DFT results

HSE06 on r2SCAN geometries gives an O atom (bonded to 4 In; 2.76 Å from the defect) at an O vacancy holding two H (charge 0; as two H on metals; the missing O was bonded to 4 In; nearest metals In at 2.0 Å, In at 2.2 Å, In at 2.3 Å, In at 2.4 Å and In at 3.3 Å) in In₂O₃ in the amorphous state (remark: such values missed their lab check; a learned potential made the glass) a C_Q(¹⁷O) of 1.57 MHz.
r2SCAN meta-GGA gives an O atom (bonded to 2 Ga and 1 Zn at 1.84 to 1.95 Å) in amorphous Ga-Zn oxide (Ga:Zn = 1:5) (defect-free, quenched sample 7) (remark: such values missed their lab check; a learned potential made the glass; the sign means little, as η is near 1) a C_Q(¹⁷O) of 4.86 MHz and an EFG asymmetry parameter η of 0.96.
LAK on r2SCAN geometries gives an O atom (bonded to 3 In and 1 Ga; to 2 In, 1 Ga and 1 Zn without the defect; 2.17 Å from the defect) at an O vacancy holding one H (charge -1; as H on metal; the missing O was bonded to 2 In and 1 Ga; nearest metals Ga at 2.0 Å, In at 2.4 Å, In at 2.4 Å, Zn at 3.1 Å and Ga at 3.1 Å) in amorphous mixed oxide of indium, gallium and zinc in the atomic proportions 2:1:3 (remark: such values missed their lab check; a learned potential made the glass; it may ionize in a larger cell; metals trap two of the electrons, and in HSE06 such forms are almost never as stable as charge +1; includes a lasting rearrangement of the glass) a C_Q(¹⁷O) of -2.17 MHz.
LAK on r2SCAN geometries predicts that an O atom (bonded to 3 In; 2.95 Å from the defect) at interstitial H (charge -1; as H on metal; nearest metals Ga at 1.8 Å, In at 1.9 Å, In at 3.0 Å, In at 3.6 Å and In at 3.7 Å) in amorphous In-Ga oxide (In:Ga = 1:1) (remark: such values missed their lab check; a learned potential made the glass; usually not the lowest form at this charge; includes a lasting rearrangement of the glass) has a C_Q(¹⁷O) of -3.50 MHz.
HSE06 on r2SCAN geometries predicts that an O atom (bonded to 1 In and 2 Ga; 3.64 Å from the defect) at interstitial H (charge -1; as H on metal; nearest metals Ga at 1.8 Å, In at 1.9 Å, Zn at 3.0 Å, In at 3.4 Å and In at 3.4 Å) in amorphous mixed oxide of indium, gallium and zinc in the atomic proportions 3:1:1 (remark: such values missed their lab check; a learned potential made the glass; usually not the lowest form at this charge) has a C_Q(¹⁷O) of 4.95 MHz.
HSE06 on r2SCAN geometries predicts that an O atom (bonded to 2 In and 1 Zn at 1.91 to 2.13 Å) in amorphous InZnO_x (In/Zn = 1/5) (pristine, quenched model 5) (remark: such values missed their lab check; a learned potential made the glass) has a C_Q(¹⁷O) of 4.62 MHz.
r2SCAN meta-GGA gives an O atom (bonded to 3 Ga at 1.85 to 1.89 Å) (the highest in coupling of 3 such) in amorphous GaZnO_x (Ga/Zn = 5/1) (pristine, quenched model 6) (remark: such values missed their lab check; a learned potential made the glass) a C_Q(¹⁷O) of 6.42 MHz and an EFG asymmetry parameter η of 0.19.
LAK on r2SCAN geometries predicts that an O atom (bonded to 3 Ga; 2.10 Å from the defect) at an O vacancy holding two H (charge +2; as one H on metal and a hydroxyl; the missing O was bonded to 3 Ga; nearest metals Ga at 1.8 Å, Ga at 1.9 Å, Ga at 2.3 Å, Ga at 3.0 Å and Ga at 3.7 Å) in Ga₂O₃ in the amorphous state (remark: such values missed their lab check; a learned potential made the glass) has a C_Q(¹⁷O) of 5.54 MHz.
HSE06 on r2SCAN geometries predicts that an O atom (bonded to 3 In and 1 Zn; 2.27 Å from the defect) at interstitial H (charge -1; as H on metal; nearest metals In at 1.8 Å, Zn at 1.9 Å, In at 2.8 Å, Zn at 2.9 Å and In at 2.9 Å) in amorphous In-Zn oxide (In:Zn = 5:1) (remark: such values missed their lab check; a learned potential made the glass; usually not the lowest form at this charge; the sign means little, as η is near 1) has a C_Q(¹⁷O) of -3.03 MHz.
HSE06 on r2SCAN geometries predicts that an O atom (bonded to 3 Ga at 1.81 to 2.13 Å) in amorphous InGaO_x (In/Ga = 1/5) (pristine, quenched model 5) (remark: such values missed their lab check; a learned potential made the glass) has a C_Q(¹⁷O) of 2.69 MHz.
LAK on r2SCAN geometries gives an O atom (bonded to 3 Ga; 2.34 Å from the defect) at an O vacancy holding two H (charge +2; as one H on metal and a hydroxyl; the missing O was bonded to 2 Ga and 1 Zn; nearest metals Ga at 1.9 Å, Ga at 1.9 Å, Ga at 2.9 Å, Zn at 3.0 Å and Zn at 3.3 Å) in amorphous Ga-Zn oxide (Ga:Zn = 1:2) (remark: such values missed their lab check; a learned potential made the glass) a C_Q(¹⁷O) of 6.03 MHz.
LAK on r2SCAN geometries predicts that an O atom (bonded to 3 In and 1 Zn; 2.83 Å from the defect) at interstitial H (charge -1; as H on metal; nearest metals In at 1.8 Å, Zn at 2.7 Å, In at 2.9 Å, In at 3.3 Å and Ga at 3.3 Å) in amorphous In-Ga-Zn oxide (In:Ga:Zn = 10:1:1) (remark: such values missed their lab check; a learned potential made the glass; the structure isn't a minimum in HSE06; usually not the lowest form at this charge) has a C_Q(¹⁷O) of 3.15 MHz.
HSE06 on r2SCAN geometries gives an O atom (bonded to 1 Ga and 2 Zn; 3.03 Å from the defect) at an O vacancy with one H 4.2 Å away (charge -1; as H on metal; the missing O was bonded to 1 Ga and 3 Zn; the metals nearest to the vacant site are Zn at 1.4 Å, Zn at 1.4 Å, Zn at 1.6 Å, Zn at 3.4 Å and Zn at 3.4 Å) in amorphous mixed oxide of indium, gallium and zinc in the atomic proportions 1:3:6 (remark: such values missed their lab check; a learned potential made the glass; metals trap two of the electrons, and in HSE06 such forms are almost never as stable as charge +1) a C_Q(¹⁷O) of 5.50 MHz.
r2SCAN meta-GGA gives an O atom (bonded to 3 In and 1 Zn; 2.69 Å from the defect) at an O vacancy (charge 0; the missing O was bonded to 3 In; nearest metals In at 1.7 Å, In at 2.0 Å, In at 2.3 Å, Ga at 3.0 Å and Ga at 3.5 Å) in amorphous In-Ga-Zn oxide (In:Ga:Zn = 3:2:1) (remark: such values missed their lab check; a learned potential made the glass) a C_Q(¹⁷O) of 3.42 MHz and an EFG asymmetry parameter η of 0.49.
LAK on r2SCAN geometries gives an O atom (bonded to 3 Ga and 1 Zn; 3.71 Å from the defect) at an O vacancy with one H 3.5 Å away (charge -1; as H on metal; the missing O was bonded to 2 Ga and 1 Zn; the metals nearest to the vacant site are Ga at 1.3 Å, Ga at 1.8 Å, Zn at 2.1 Å, Ga at 3.2 Å and Ga at 3.5 Å) in amorphous GaZnO_x (Ga/Zn = 2/1) (remark: such values missed their lab check; a learned potential made the glass; metals trap two of the electrons) a C_Q(¹⁷O) of 3.26 MHz.
r2SCAN meta-GGA gives an O atom (bonded to 2 In and 2 Zn; 3.61 Å from the defect) at an O vacancy (charge +2; the missing O was bonded to 4 Zn; nearest metals Zn at 2.0 Å, Zn at 2.4 Å, Zn at 2.8 Å, Zn at 2.8 Å and Zn at 3.1 Å) in amorphous InZnO_x (In/Zn = 1/2) (remark: such values missed their lab check; a learned potential made the glass; includes a lasting rearrangement of the glass) a C_Q(¹⁷O) of 3.25 MHz and an EFG asymmetry parameter η of 0.61.
r2SCAN meta-GGA predicts that an O atom (bonded to 2 In and 1 Ga; 3.64 Å from the defect) at an O vacancy (charge +2; the missing O was bonded to 3 In and 1 Zn; nearest metals In at 2.2 Å, In at 2.4 Å, In at 2.4 Å, Zn at 2.9 Å and Ga at 3.5 Å) in amorphous In-Ga-Zn oxide (In:Ga:Zn = 2:1:1) (remark: such values missed their lab check; a learned potential made the glass; includes a lasting rearrangement of the glass) has a C_Q(¹⁷O) of 3.69 MHz and an EFG asymmetry parameter η of 0.50.
HSE06 on r2SCAN geometries gives an O atom (bonded to 2 Ga and 1 Zn at 1.83 to 1.99 Å) in amorphous mixed oxide of indium, gallium and zinc in the atomic proportions 2:3:1 (pristine, quenched model 4) (remark: such values missed their lab check; a learned potential made the glass) a C_Q(¹⁷O) of 5.96 MHz.
HSE06 on r2SCAN geometries gives an O atom (bonded to 3 In and 1 Zn; 3.92 Å from the defect) at interstitial H (charge +1; as a hydroxyl; nearest metals Zn at 2.2 Å, In at 2.6 Å, In at 2.7 Å, In at 2.7 Å and In at 2.9 Å) in amorphous InZnO_x (In/Zn = 1/1) (remark: such values missed their lab check; a learned potential made the glass) a C_Q(¹⁷O) of -1.71 MHz.
HSE06 on r2SCAN geometries gives an O atom (bonded to 3 In and 1 Zn; 2.92 Å from the defect) at an O vacancy with one H 3.9 Å away (charge -1; as H on metal; the missing O was bonded to 1 In, 2 Ga and 1 Zn; the metals nearest to the vacant site are Ga at 1.8 Å, In at 2.0 Å, In at 2.2 Å, Zn at 2.5 Å and In at 3.2 Å) in amorphous In-Ga-Zn oxide (In:Ga:Zn = 1:2:1) (remark: such values missed their lab check; a learned potential made the glass; the structure isn't a minimum in HSE06; metals trap two of the electrons, and in HSE06 such forms are almost never as stable as charge +1) a C_Q(¹⁷O) of -3.73 MHz.
HSE06 on r2SCAN geometries gives an O atom (bonded to 1 In and 3 Zn; 3.20 Å from the defect) at an O vacancy with one H 3.9 Å away (charge -1; as H on metal; the missing O was bonded to 1 Ga and 3 Zn; the metals nearest to the vacant site are Ga at 1.6 Å, Zn at 1.6 Å, Ga at 2.0 Å, Ga at 3.2 Å and Ga at 3.3 Å) in amorphous mixed oxide of indium, gallium and zinc in the atomic proportions 1:3:2 (remark: such values missed their lab check; a learned potential made the glass; it may ionize in a larger cell; metals trap two of the electrons, and in HSE06 such forms are almost never as stable as charge +1) a C_Q(¹⁷O) of -2.01 MHz.
HSE06 on r2SCAN geometries gives an O atom (bonded to 1 In, 1 Ga and 1 Zn; 3.25 Å from the defect) at an O vacancy (charge 0; the missing O was bonded to 1 In, 1 Ga and 2 Zn; nearest metals Zn at 1.7 Å, In at 1.7 Å, Zn at 1.8 Å, Ga at 2.4 Å and Ga at 3.6 Å) in amorphous mixed oxide of indium, gallium and zinc in the atomic proportions 1:4:1 (remark: such values missed their lab check; a learned potential made the glass) a C_Q(¹⁷O) of 4.73 MHz.
HSE06 on r2SCAN geometries gives an O atom (bonded to 1 In, 1 Ga and 1 Zn; 2.98 Å from the defect) at an O vacancy (charge +2; the missing O was bonded to 2 In and 2 Zn; nearest metals Zn at 2.2 Å, In at 2.2 Å, Zn at 2.6 Å, In at 2.6 Å and Ga at 3.3 Å) in amorphous mixed oxide of indium, gallium and zinc in the atomic proportions 5:1:6 (remark: such values missed their lab check; a learned potential made the glass) a C_Q(¹⁷O) of 5.06 MHz.
LAK on r2SCAN geometries gives an O atom (bonded to 1 In, 1 Ga and 1 Zn; to 2 In, 1 Ga and 1 Zn without the defect; 2.86 Å from the defect) at an O vacancy (charge +2; the missing O was bonded to 2 In and 1 Ga; nearest metals In at 2.5 Å, Ga at 2.6 Å, In at 2.6 Å, In at 3.2 Å and In at 3.5 Å) in amorphous In-Ga-Zn oxide (In:Ga:Zn = 4:1:1) (remark: such values missed their lab check; a learned potential made the glass; the sign means little, as η is near 1) a C_Q(¹⁷O) of -4.02 MHz.
HSE06 on r2SCAN geometries predicts that an O atom (bonded to 3 In and 1 Zn at 2.04 to 2.21 Å) in amorphous mixed oxide of indium, gallium and zinc in the atomic proportions 5:1:3 (pristine, quenched model 6) (remark: such values missed their lab check; a learned potential made the glass) has a C_Q(¹⁷O) of 2.01 MHz.
r2SCAN meta-GGA predicts that an O atom (bonded to 2 In and 1 Ga at 1.91 to 2.12 Å) in amorphous InGaO_x (In/Ga = 2/1) (pristine, quenched model 5) (remark: such values missed their lab check; a learned potential made the glass) has a C_Q(¹⁷O) of 3.02 MHz and an EFG asymmetry parameter η of 0.72.
HSE06 on r2SCAN geometries predicts that an O atom (bonded to 2 Ga and 1 Zn; 3.11 Å from the defect) at interstitial H (charge -1; as a hydroxyl; nearest metals Ga at 2.3 Å, Zn at 2.4 Å, Zn at 2.6 Å, Zn at 2.7 Å and Zn at 2.9 Å) in amorphous GaZnO_x (Ga/Zn = 1/1) (remark: such values missed their lab check; a learned potential made the glass; metals trap two of the electrons) has a C_Q(¹⁷O) of 5.13 MHz.
LAK on r2SCAN geometries predicts that an O atom (neighbours Ga at 1.84 Å (which has 3 O), Ga at 1.85 Å (5 O), In at 2.24 Å (6 O); 3.25 Å from the defect) at an O vacancy holding one H (charge -1; as H on metal; the missing O was bonded to 2 Ga and 2 Zn; nearest metals Ga at 1.6 Å, Zn at 1.7 Å, Zn at 2.0 Å, Ga at 2.5 Å and Zn at 3.4 Å) in amorphous InGaZnO₄ generated with a cooling rate of 3 K/ps (remark: such values missed their lab check; a learned potential made the glass; it may ionize in a larger cell; metals trap two of the electrons, and in HSE06 such forms are almost never as stable as charge +1) has a C_Q(¹⁷O) of 3.97 MHz and an EFG asymmetry parameter η of 0.65.
r2SCAN meta-GGA gives an O atom (bonded to 3 In at 2.08 to 2.24 Å) in amorphous InGaO_x (In/Ga = 3/1) (pristine, quenched model 6) (remark: such values missed their lab check; a learned potential made the glass) a C_Q(¹⁷O) of 4.97 MHz and an EFG asymmetry parameter η of 0.23.
r2SCAN meta-GGA predicts that an O atom (bonded to 3 In; 3.76 Å from the defect) at an O vacancy holding one H (charge +1; as H on metal; the missing O was bonded to 3 In; nearest metals In at 2.0 Å, In at 2.3 Å, In at 2.4 Å, In at 3.1 Å and In at 3.2 Å) in amorphous InZnO_x (In/Zn = 2/1) (remark: such values missed their lab check; a learned potential made the glass; the structure isn't a minimum in HSE06) has a C_Q(¹⁷O) of 5.80 MHz and an EFG asymmetry parameter η of 0.35.